Calculated properties

When electron carriers in beta-barium metaborate is calculated with r2SCAN + spin-orbit coupling, the thermoelectric power at 600 K and a carrier density of 1e+18 cm⁻³ is -502 μV/K, the thermoelectric power at 600 K and a carrier density of 1e+19 cm⁻³ is -306 μV/K and the thermoelectric power at 600 K and a carrier density of 1e+20 cm⁻³ is -131 μV/K.

We ran r2SCAN meta-GGA on tetragonal Ag$_2$CdSiS$_4$ (I-42m, No. 121) and found that its one-dimensional √⟨u²⟩ for Cd at 0 K is 4.8 pm and its one-dimensional √⟨u²⟩ for Cd at 300 K is 14.1 pm.

When monoclinic Ag$_2$SnF$_7$ (C2/c, No. 15) is calculated with r2SCAN and HSE06, the ion-clamped dielectric constant is 5.39, the ionic dielectric constant is 7.50, the index of refraction is 2.32, the n$_{max}$ − n$_{min}$ is 1.711, the normal-incidence reflectance below the band gap is 0.158 and the optical polarizability is 19.1 Å³ per formula unit.

When brown phase BaNd$_2$CuO$_5$ is calculated with r2SCAN meta-GGA, the first-neighbor distance r(Cu–O) is 1.93 Å, the first-neighbor distance r(Nd–O) is 2.34 Å and the first-neighbor distance r(Ba–O) is 2.91 Å.

We ran r2SCAN meta-GGA on orthorhombic MgHf$_2$O$_5$ (Cmcm, No. 63) (at 600 K) and found that its cubic anharmonic force as a percentage of the harmonic force at classical thermal displacements is 19, its four-phonon percentage of the total scattering rate of heat-carrying phonons is 13 and its coherences' conductivity κ$_C$ as a percentage of total lattice thermal conductivity is 10.

We ran r2SCAN meta-GGA on rhombohedral AgInS$_2$ (silver indium disulfide) (R-3m, No. 166) and found that its Fröhlich coupling constant α$_h$ is 1.3 and its Fröhlich coupling constant α$_e$ is 1.0.

When alpha-PbAlO(BO$_3$) is calculated with r2SCAN meta-GGA, the static relative permittivity is 11.9.

We ran r2SCAN+rVV10 and r2SCAN on monoclinic K$_2$NaBP$_2$ (C2/m, No. 12) and found that its electron Fröhlich parameter α$_e$ is 3.35, its stabilisation energy of the electron polaron is 93 meV, its electron effective mass including polaronic renormalisation is 3.3 m₀, its Fröhlich polaron coupling constant for holes is 3.75, its hole polaron binding energy is 104 meV and its m* (hole polaron) is 4.9 m₀.